Crystal & Case & Method & Remark & Result \\
\hline
hydroxylated monoclinic HfO2 (-111) facet with 2.3 terminal OH and 2.3 μ-OH groups per nm² & N atom (bonded to 2 C and Hf; accepting an H bond from O) of intact adsorbed Hf(NEtMe)4, adsorbate coverage of 0.76 per nm² & PBEsol ΔSCF on r²SCAN+rVV10 geometries & not checked against measurements & E_B(N 1s) − E_B(N 1s of N bonded to 2 C and one Hf in gaseous TEMAH) -0.18 eV \\
Ru(0001)-p(2×2)-O (θ = 1/4, hcp sites) & N atom (bonded to H, C and N; donating an H bond to O) of intact adsorbed 1,2,4-triazole, adsorbate coverage of 0.99 per nm² & RPBE ΔSCF on r²SCAN+rVV10 geometries & not checked against measurements & core-level N 1s binding-energy shift (relative to N bonded to H, C and N in gaseous triazole, after adding the adsorbate-free surface's work function) -1.74 eV \\
CH3-terminated amorphous SiO2 (4.1 Si-CH3 nm⁻²) & N atom (in a molecule with no bond to the surface; bonded to 2 C and Si; one of 2 alike) of intact adsorbed SiH2(NEt2)2, adsorbate coverage of 0.69 per nm² & HSE06 ΔSCF on r²SCAN+rVV10 geometries & not checked against measurements; one small patch, and a learned potential made the glass & core-level N 1s binding-energy shift (relative to N bonded to 2 C and Si in gaseous SiH2(NEt2)2) -0.95 eV \\
clean NiAl(110) & N atom (bonded to 2 C and Si, and to Al of the surface; one of 2 alike) of intact adsorbed SiH(NMe2)3, adsorbate coverage of 1.08 per nm² & RPBE ΔSCF on r²SCAN+rVV10 geometries & not checked against measurements; at best metastable, as a reacted form is lower; the hole is probably overscreened in this small cell & N 1s core-level shift relative to N bonded to 2 C and Si in gas-phase SiH(NMe2)3, with the work function of the adsorbate-free surface added 0.79 eV \\
aluminum nitride & N vacancy defect adjacent to a B substitutional on Al, charge -1, atom: N with 1 B at 1.55 Å and 3 Al at 1.90 to 1.94 Å, 1.5 Å from the defect & r²SCAN ΔSCF & such values missed their lab check & N 1s core-level shift relative to the perfect crystal 0.01 eV; N 1s BE shift due to initial-state effects, relative to the perfect lattice 0.13 eV; final-state term of the N 1s CLS (referenced to the defect-free bulk) -0.12 eV \\
gallium(III) nitride & Pt interstitial, charge 0, atom: N with 4 Ga at 1.86 to 1.97 Å, 3.2 Å from the defect & HSE06 ΔSCF on r²SCAN geometries & such values missed their lab check & N 1s core-level shift relative to the perfect crystal 0.21 eV \\
clean InP(110) & N atom (in C6H18HfN3; bonded to 2 C and Hf; one of 2 alike) of the adsorbed product of the step Hf(NMe2)4 → Hf(NMe2)3* + NMe2*, adsorbate coverage of 0.68 per nm² & r²SCAN ΔSCF on r²SCAN+rVV10 geometries & not checked against measurements; the product may have lower forms & N 1s XPS peak shift in binding energy, with N bonded to 2 C and one Hf in vapor-phase Hf(NMe2)4 set to zero 0.27 eV; nitrogen 1s chemical shift (initial-state part, relative to nitrogen bonded to 2 C and Hf in TDMAH vapour) 1.72 eV; ΔBE_final-state(N 1s) vs. N bonded to 2 C and Hf in Hf(NMe2)4(g) -1.45 eV \\
bare Mo(110) & N atom (in C8H24N4Ta; bonded to 2 C and Ta, and to Mo of the surface; one of 3 alike) of the adsorbed product of the step Ta(NMe2)5 → Ta(NMe2)4* + NMe2*, coverage 0.89 per nm² & RPBE ΔSCF on r²SCAN+rVV10 geometries & not checked against measurements; the product may have lower forms & N 1s core-electron binding energy shift ΔCEBE relative to the mean over non-equivalent N atoms with 2 C and Ta as bonded neighbours in Ta(NMe2)5 vapour, after adding the work function of the surface without the adsorbate 0.83 eV \\
SiO2/Si3N4 interface model 2 & N atom (bonded to 3 Si at 1.71 to 1.73 Å; 1.7 Å from the defect's centre; 6.2 Å into the amorphous Si3N4 from the interface) at a Si dangling bond (backed by three N) (charge -1; 5.4 Å into the amorphous Si3N4 from the interface) in a stack & PBEsol ΔSCF on HSE06 geometries & atoms' shifts narrowly missed their lab check; one small model of the interface; the defect has rebonded away from its first site; not converged with the cell's size & N 1s chemical shift from the average binding energy in the bulk-like region of the amorphous Si3N4 in the absence of the defect -0.57 eV; initial-state term of the N 1s XPS chemical shift, measured from the mean peak position within the amorphous Si3N4 layer of the model without the defect -0.63 eV \\
(111)-oriented CoSi2 with a bare surface ending in the atomic planes Si, Co, Si & N atom (bonded to 2 C and Zr) of intact adsorbed Zr(NMe2)4, adsorbate coverage of 0.91 per nm² & RPBE ΔSCF on r²SCAN+rVV10 geometries & not checked against measurements; the hole is probably overscreened in this small cell & N 1s core-electron binding energy shift ΔCEBE relative to N with 2 C and Zr as bonded neighbours in Zr(NMe2)4 vapour, after adding the work function of the surface without the adsorbate 0.34 eV \\
GaN capped with Si3N4 on its polar surfaces & N atom (bonded to 3 Si at 1.68 to 1.71 Å; 3.6 Å into the amorphous Si3N4 from the interface at the N face (000-1) of GaN) in a stack & PBEsol ΔSCF on HSE06 geometries & atoms' shifts narrowly missed their lab check; one small model of the interface; includes this model's interface dipole & E_B − ⟨E_B⟩ for N 1s (average taken inside the GaN) -0.21 eV; initial-state contribution to the N 1s core-level shift relative to the mean line inside the GaN -1.18 eV; ΔBE(N 1s) from final-state screening (vs. GaN interior average) 0.97 eV \\
Si3N4 on the polar faces of Al0.25Ga0.75N & N atom (bonded to 2 Al at 1.88 to 1.90 Å and 2 Ga at 1.97 Å; 1.3 Å into the Al0.25Ga0.75N from the interface at the metal face (0001) of Al0.25Ga0.75N) in a stack & r²SCAN ΔSCF on HSE06 geometries & atoms' shifts narrowly missed their lab check; one small model of the interface & E_B − ⟨E_B⟩ for N 1s (average taken inside the Al0.25Ga0.75N) -0.17 eV \\